Calculated properties

| Compound | System | Functional | Remark | Result |
|---|---|---|---|---|
| Si(001)-(2×1):H surface, apart from the reacting sites | reaction Si2Cl6(g) → Si2Cl5* + Cl* (dissociative adsorption) at neighbouring atoms of two dimers in one row (bare Si and bare Si), 2.36 nm² cell | r²SCAN+rVV10 | this method missed its lab check on barriers | activation energy from the adsorbed state 0.28 eV; energy of the transition state above the separated reactants -0.26 eV; reverse barrier 2.48 eV; energetic span δE, max(E_j − E_i) with state j after state i 0.28 eV |
| unpassivated Cu(111) surface | reaction Cu(acac)2 → Cu(acac)* + acac* (dissociative adsorption), 0.88 nm² cell | rev-vdW-DF2//r²SCAN+rVV10 | r2SCAN+rVV10 missed its lab check on barriers; crowded by its periodic images | activation energy from the adsorbed state 0.17 eV; energy of the transition state above the separated reactants -1.27 eV; reverse barrier 0.50 eV; energetic span δE, max(E_j − E_i) with state j after state i 0.17 eV |
| amorphous SiO2 with a surface OH density of 4.1 nm⁻² | reaction O-H* + O-P(NMe2)2* → (O)2P(NMe2)* + HNMe2 (later ligand exchange; following O-H* + P(NMe2)3 → O-P(NMe2)2* + HNMe2; the grafted P is bonded to one O of the surface), 1.45 nm² cell | HSE06-D3(BJ)//r²SCAN+rVV10 with a CCSD(T) cluster correction | r2SCAN+rVV10 missed its lab check on barriers; a lower path may exist; one patch of a glass that a learned potential made | E_a 1.39 eV; reverse energy barrier from the product state before desorption 1.84 eV |
| hydroxylated wurtzite ZnO(0001), with 5.6 bridging OH per nm² | reaction O-H* + Zn(iPr)2 → O-Zn(iPr)* + C3H8 (first ligand exchange), 1.08 nm² cell | r²SCAN+rVV10 | this method missed its lab check on barriers; a barrierless path may exist; a lower path may exist; the polar slab has an unscreened field | activation energy from the adsorbed state 0.49 eV; energy of the transition state above the separated reactants -0.87 eV; energy barrier of the reverse surface reaction, from adsorbed products 1.32 eV; overall energy barrier including desorption (largest rise from any state to a later one) 0.49 eV |
| monoclinic HfO2(001) hydroxylated to 7.6 bridging OH/nm² | reaction O-H* + O-AlMe(OiPr)* → (O)2Al(OiPr)* + CH4 (later ligand exchange; following O-H* + AlMe2(OiPr) → O-AlMe(OiPr)* + CH4; the grafted Al is bonded to two O and one OH of the surface), 1.06 nm² cell | r²SCAN+rVV10 | this method missed its lab check on barriers | E_a 0.95 eV; reverse energy barrier from the product state before desorption 1.10 eV |
| Ge(111):H (1 H per top Ge) | etch step (*Ge)GeH2Cl → *GeCl + GeH2(g) (GeH2 leaving), 1.25 nm² cell | HSE06-D3(BJ)//r²SCAN+rVV10 with a CCSD(T) cluster correction | r2SCAN+rVV10 missed its lab check on barriers; the products lie above the transition state; the saddle covers only part of the step | reaction barrier 1.78 eV; overall energy barrier (largest increase from any state to a subsequent one, including desorption) 2.23 eV |
| Al2O3 (amorphous, clean surface) | etch step PF3(g) → F (on 1 Al) + PF2 (on 1 O) (PF3 breaking its P-F bond), 1.11 nm² cell | RPBE//r²SCAN+rVV10 | not checked against measurements; one patch of a glass that a learned potential made | activation energy from the adsorbed state 0.10 eV; ΔE_TS vs. isolated reactants -0.11 eV; reverse barrier 1.31 eV |
| a-Si:H (10% H, H12Si108 cell) | reaction Si-Si + H2S → Si-SH + H-Si of one molecule with one Si-Si bond, at one 2.45 Å bond picked for a low product, with the attacked Si bonded to 1 H and 3 Si, and the leaving Si to 4 Si at angles of 109°, 119° and 122° to the bond | PBE0-D3(BJ) on r²SCAN+rVV10 geometries | barely checked against measurements; a learned potential made the glass; other bonds change too; probably about 0.2 eV too low, to judge by coupled cluster on molecules | ΔE‡ relative to the molecule's lowest minimum beside the bond 1.58 eV |
| otherwise H-covered 2×1 surface of diamond(001) | reaction BH2* → BH* + H* (decomposition of an adsorbed fragment; the group's H moves to a surface C atom that is bonded to its site) at the two atoms of one dimer (C-BH2 and bare C), 1.01 nm² cell | rev-vdW-DF2//r²SCAN+rVV10 | r2SCAN+rVV10 missed its lab check on barriers; the surface rearranged as it relaxed | activation energy E_a 1.13 eV |
| β-Si3N4(10-10) (NH2: 4.5 nm⁻², NH: 4.5 nm⁻²) | etch step (*N)3SiF + HF(g) + NH3(g) → (*N)2SiF2 + *NH + NH3(g) (HF breaking the Si-N back bond, with NH3 as the proton's relay), 1.32 nm² cell | RPBE//r²SCAN+rVV10 | r2SCAN+rVV10 missed its lab check on barriers | activation energy from the adsorbed state 1.47 eV; ΔE_TS vs. isolated reactants 0.76 eV; backward activation energy E_a,b (adsorbed products as reference) 0.82 eV |
| InN(0001)-(2×2)-In_ad, clean surface | reaction NH3(g) → NH2* + H* (dissociative adsorption; NH2 goes to the In rest atom and H to the In adatom) at an adatom and the nearest rest atom (bare In and bare In), 1.30 nm² cell | r²SCAN+rVV10 | this method missed its lab check on barriers; the path was followed in a higher electronic state | activation energy from the adsorbed state 1.51 eV; energy of the transition state above the separated reactants 0.09 eV |
| bare Nb(110) | reaction WCl5 → WCl4* + Cl* (dissociative adsorption), 1.23 nm² cell | RPBE//r²SCAN+rVV10 | r2SCAN+rVV10 missed its lab check on barriers | activation energy from the adsorbed state 0.07 eV; energy of the transition state above the separated reactants -4.84 eV |
| Si0.5Ge0.5(100) (2×1) reconstruction with one H on each atom of the dimers | etch step Cl2(g) → Cl (on a further Ge) + Cl (on a further Si), with the surface's Si-Ge parted (the first reaction of Cl2 near the Si-Ge dimer bond of (*Ge)2(*GeH)SiH), near the site: one Ge atom starts bonded to H at 1.54, Si at 2.40, Si at 2.41, Si at 2.44 Å, 1.22 nm² cell | rev-vdW-DF2//r²SCAN+rVV10 | r2SCAN+rVV10 missed its lab check on barriers; another bond may react more easily; one random arrangement of the alloy | activation energy from the adsorbed state 0.18 eV; ΔE_TS (relative to the separated reactants) -0.08 eV; reverse barrier 2.96 eV; highest overall barrier between any state and a later state on the energy profile 0.18 eV |
| AlN(10-10) with NH2 and H coadsorbed on all surface Al and N sites, respectively (one per site) | reaction N-AlMeCl* + NH2 → N-AlCl(NH2)* + Me (ligand's substitution by a radical; following N-H* + AlMe2Cl → N-AlMeCl* + CH4; the grafted Al is bonded to one N and one NH2 of the surface), 0.93 nm² cell | r²SCAN+rVV10 | not checked against measurements | activation energy from the adsorbed state 0.86 eV; ΔE_TS (vs. separated reactants) 0.65 eV; reverse energy barrier from the product state before desorption 2.06 eV |
| hydroxylated β-Ga2O3(010) (5.8 nm⁻² terminal OH, 5.8 nm⁻² bridging OH) | etch step *Ga + *OH + HBr(g) → *Ga-Br + H2O(g) (HBr turning OH into H2O), 1.37 nm² cell | HSE06-D3(BJ)//r²SCAN+rVV10 | not checked against measurements; a barrierless path may exist; a higher saddle may lie on the way; the saddle covers only a later part of the step | ΔE‡ relative to the initial state of the path 0.24 eV; ΔE_TS vs. isolated reactants -0.91 eV |
| Ge(001)-2x1:Cl | reaction SiH2Cl2(g) + Cl* → H* + SiHCl3(g) (exchange with a surface group; the two bonds swap partners) at a surface Sn atom next to Ge, 2.56 nm² cell | ωB97M-V//r²SCAN+rVV10 with a CCSD(T) cluster correction | not checked against measurements | activation energy from the adsorbed state 1.46 eV; energy of the transition state above the separated reactants 1.15 eV; energy barrier of the reverse surface reaction, from adsorbed products 1.68 eV; overall energy barrier including desorption (largest rise from any state to a later one) 1.46 eV |
| hydroxylated (0001) slab of hexagonal La2O3 bearing 10.0 OH per square nanometer of surface | reaction O-H* + ZnEt2 → O-ZnEt* + C2H6 (first ligand exchange), 1.20 nm² cell | HSE06-D3(BJ)//r²SCAN+rVV10 | r2SCAN+rVV10 missed its lab check on barriers | activation energy from the adsorbed state 0.92 eV; energy of the transition state above the separated reactants -0.44 eV; energy barrier of the reverse surface reaction, from adsorbed products 1.72 eV; overall energy barrier including desorption (largest rise from any state to a later one) 0.92 eV |
| amorphous In2O3 | reaction In-O + NH3 → In-NH2 + H-O of one molecule with one In-O bond, at one 2.21 Å bond picked for a low transition state, with the attacked In bonded to 5 O, and the leaving O to 4 In at angles of 86°, 94° and 146° to the bond | r²SCAN on r²SCAN+rVV10 geometries | barely checked against measurements; a learned potential made the glass; other bonds change too; probably about 0.2 eV too low, to judge by coupled cluster on molecules; the search is unsure in glasses with a metal | ΔE‡ relative to the molecule's lowest minimum beside the bond 0.32 eV |
| bixbyite Y2O3(111) with a bridging hydroxyl coverage of 3.1 OH/nm² | reaction O-H* + Y(MeCp)3 → O-Y(MeCp)2* + MeCpH (first ligand exchange), 1.94 nm² cell | r²SCAN+rVV10 | this method missed its lab check on barriers; a higher saddle may lie on the way | activation energy from the adsorbed state 1.11 eV; energy of the transition state above the separated reactants -0.52 eV; energy barrier of the reverse surface reaction, from adsorbed products 0.58 eV |
| amorphous InGaZnO4 with 6.9 OH per nm² | reaction O-H* + O-AlEt2* → (O)2AlEt* + C2H6 (later ligand exchange; following O-H* + AlEt3 → O-AlEt2* + C2H6; the grafted Al is bonded to one O and one OH of the surface), 1.16 nm² cell | rev-vdW-DF2//r²SCAN+rVV10 | r2SCAN+rVV10 missed its lab check on barriers; one patch of a glass that a learned potential made; other bonds change too; the products lie above the transition state; the saddle covers only part of the step | E_a, largest rise from a local minimum to a saddle point 0.85 eV |